{"formula": "NH2 overlayer on NiSi(111) with both Ni and Si exposed", "case": "slab cell with a surface area of 1.16 nm²", "xc": "rev-vdW-DF2", "work function (6.9 per nm²) [eV]": 2.81, "mean Bader charge per adsorbate (6.9 per nm²) [e]": -0.76, "work function (8.6 per nm²) [eV]": 3.08, "mean Bader charge per adsorbate (8.6 per nm²) [e]": -0.73, "work function (10.4 per nm²) [eV]": 3.23, "mean Bader charge per adsorbate (10.4 per nm²) [e]": -0.73}
{"formula": "initially bare Al(110), after adsorbing 1.1 N per nm²", "case": "0.90 nm² cell", "xc": "rev-vdW-DF2//r2SCAN+rVV10", "remark": "r2SCAN+rVV10 missed its lab check on level shifts", "work function [eV]": 4.22, "change in work function from the unmodified surface [eV]": -0.04}
{"formula": "pseudomorphic Ti on Al(111)", "case": "3 monolayers", "xc": "r2SCAN+rVV10", "work function [eV]": 4.23, "shortest distance from the first layer to substrate Al [Å]": 2.81, "magnitude of the top layer's Hirshfeld spin moment per atom [μB]": 1.31, "top layer's d-band centre relative to the Fermi level [eV]": 1.27}
{"formula": "H/W(110) with 4.7 H atoms nm⁻² adsorbed on the originally clean surface", "case": "0.85 nm² slab cell", "xc": "r2SCAN+rVV10", "remark": "this method missed its lab check on level shifts", "work function [eV]": 4.80, "change in work function from the unmodified surface [eV]": -0.13}
{"formula": "cod/Pt(111)", "case": "1.29 nm² cell, cod: 1,5-cyclooctadiene", "xc": "rev-vdW-DF2", "work function (3.1 per nm²) [eV]": 4.49, "mean Bader charge per adsorbate (3.1 per nm²) [e]": 0.01}
{"formula": "layer of CH3CH(CH3)O adsorbed on the silicon/titanium-terminated (131) face of TiSi2 in the C54 structure (indexed with a < b < c)", "case": "slab cell with a surface area of 1.11 nm²", "xc": "rev-vdW-DF2", "work function (3.6 per nm²) [eV]": 3.56, "mean Bader charge per adsorbate (3.6 per nm²) [e]": -0.61, "work function (4.5 per nm²) [eV]": 3.38, "mean Bader charge per adsorbate (4.5 per nm²) [e]": -0.66, "work function (5.4 per nm²) [eV]": 3.16, "mean Bader charge per adsorbate (5.4 per nm²) [e]": -0.69}
{"formula": "intermetallic IrAl", "sg": "Pm-3m", "case": "isolated [110] nanowire with a diameter of 1.53 nm, made, 58 atoms/cell, cell formula Al29Ir29", "xc": "PBEsol on rescaled r2SCAN geometries", "remark": "this method missed its lab check on elements' work functions", "work function [eV]": 4.56}
{"formula": "an adlayer of MeCp on Al/Sc-terminated Al3Sc(111)", "case": "2.03 nm² cell", "xc": "rev-vdW-DF2", "remark": "the surface itself rearranges", "work function (3.9 per nm²) [eV]": 3.75, "mean Bader charge per adsorbate (3.9 per nm²) [e]": -0.69}
{"formula": "cobalt silicide CoSi2", "sg": "Fm-3m", "case": "free-standing (111) slab, 2.45 nm thick,, 24 atomic layers thick, Si surface and Co subsurface layers on each side, 0.77 Å apart before relaxation", "xc": "PBEsol on rescaled r2SCAN geometries", "remark": "this method missed its lab check on elements' work functions", "work function [eV]": 5.14}
{"formula": "adsorbed layer of 1,3-C6H8 on Ir(211)", "case": "1.82 nm² cell, chd: 1,3-cyclohexadiene", "xc": "rev-vdW-DF2", "remark": "a forced packing, past saturation", "work function (4.4 per nm²) [eV]": 3.88, "mean Bader charge per adsorbate (4.4 per nm²) [e]": -0.19}
{"formula": "Ru(10-11) bearing an acac adlayer", "case": "0.93 nm² cell, acac: acetylacetonate", "xc": "rev-vdW-DF2", "work function (4.3 per nm²) [eV]": 3.24, "mean Bader charge per adsorbate (4.3 per nm²) [e]": -0.68}
{"formula": "Mo", "sg": "Im-3m", "case": "free-standing 0.45 nm thick (110) film, 2 atomic layers", "xc": "RPBE on rescaled r2SCAN geometries", "remark": "this method missed its lab check on elements' work functions", "work function [eV]": 4.25}
{"formula": "NH2 adsorbed on Ni(111)", "case": "slab cell with a surface area of 0.85 nm²", "xc": "rev-vdW-DF2", "work function (4.7 per nm²) [eV]": 3.52, "mean Bader charge per adsorbate (4.7 per nm²) [e]": -0.37, "work function (7.1 per nm²) [eV]": 3.23, "mean Bader charge per adsorbate (7.1 per nm²) [e]": -0.41, "work function (8.3 per nm²) [eV]": 3.19, "mean Bader charge per adsorbate (8.3 per nm²) [e]": -0.42}
{"formula": "Cu", "sg": "Fm-3m", "case": "free-standing 0.72 nm thick (100) film, 4 atomic layers", "xc": "r2SCAN meta-GGA", "remark": "this method missed its lab check on elements' work functions", "work function [eV]": 4.54}
{"formula": "molybdenum silicide MoSi2", "sg": "I4/mmm", "case": "isolated [110] nanowire with a diameter of 1.65 nm, made, 72 atoms/cell, cell formula Mo24Si48", "xc": "r2SCAN meta-GGA", "remark": "this method missed its lab check on elements' work functions", "work function [eV]": 4.45}
{"formula": "Au grown pseudomorphically on the clean MgO(100) surface", "case": "2 ML", "xc": "r2SCAN+rVV10", "work function [eV]": 5.19, "shortest distance from the first layer to substrate O [Å]": 2.60, "Bader charge per atom of the first layer [e]": -0.08, "magnitude of the top layer's Hirshfeld spin moment per atom [μB]": 0.00, "top layer's d-band centre relative to the Fermi level [eV]": -3.47}
{"formula": "tantalum phosphide TaP", "sg": "I4_1md", "case": "isolated [100] nanowire with a diameter of 0.6 nm, made, 6 atoms/cell, cell formula Ta3P3", "xc": "RPBE on rescaled r2SCAN geometries", "remark": "this method missed its lab check on elements' work functions", "work function [eV]": 3.93}
{"formula": "one rhodium atom on free-standing monolayer 1H-TaS2 with one tantalum vacancy", "case": "as-landed position, N_sheet = 47 with PBC", "xc": "rev-vdW-DF2", "work function (on the atom's side) [eV]": 5.85}
{"formula": "initially unpassivated TiN(100) with oxygen adsorbed to an areal density of 16.8 atoms/nm²", "case": "0.71 nm² slab cell", "xc": "rev-vdW-DF2//r2SCAN+rVV10", "remark": "a rebuilt layer, which a real surface needn't reach; the slab may be too thin", "work function [eV]": 4.75, "change in work function from the unmodified surface [eV]": 1.56}
{"formula": "rhodium silicide RhSi", "sg": "P2_13", "case": "isolated [110] nanowire with a diameter of 0.59 nm, made, 14 atoms/cell, cell formula Rh7Si7", "xc": "RPBE on rescaled r2SCAN geometries", "remark": "this method missed its lab check on elements' work functions", "work function [eV]": 4.40}
{"formula": "an adlayer of CHC on Al/Ru-terminated RuAl(110)", "case": "1.01 nm² cell", "xc": "rev-vdW-DF2", "remark": "at best metastable in rev-vdW-DF2; a forced packing, past saturation", "work function (8.9 per nm²) [eV]": 3.54, "mean Bader charge per adsorbate (8.9 per nm²) [e]": -0.75}
{"formula": "O/Rh(100) with 7.0 O atoms nm⁻² adsorbed on the originally clean surface", "case": "1.15 nm² slab cell", "xc": "RPBE//r2SCAN+rVV10", "remark": "r2SCAN+rVV10 missed its lab check on level shifts", "work function [eV]": 5.42, "change in work function from the unmodified surface [eV]": 0.50}
{"formula": "N(CH3)2 overlayer on Ti5Si3(0001) with both Si and Ti exposed", "case": "slab cell with a surface area of 1.44 nm²", "xc": "rev-vdW-DF2", "remark": "the surface itself rearranges; a forced packing, past saturation", "work function (6.9 per nm²) [eV]": 3.17, "mean Bader charge per adsorbate (6.9 per nm²) [e]": -0.63}
{"formula": "pseudomorphic Pt on bare ZrN(100)", "case": "1 monolayer", "xc": "r2SCAN+rVV10", "remark": "includes a change of the substrate itself", "work function [eV]": 4.83, "shortest distance from the first layer to substrate Zr [Å]": 2.64, "Bader charge per atom of the first layer [e]": -0.63, "magnitude of the top layer's Hirshfeld spin moment per atom [μB]": 0.00, "top layer's d-band centre relative to the Fermi level [eV]": -1.90}